compound; case; method; remark; adsorption energy E_ads before reaction (negative = exothermic) [eV]
Si(100)-(2×1), with one H on each dimer atom; etch step (*Si)2(*SiH)Si• + IF5(g) → (*Si)2(*SiH)SiF + IF4(g) (the dangling bond taking F from IF5), 1.18 nm² cell; rev-vdW-DF2//r2SCAN+rVV10; not checked against measurements; -0.33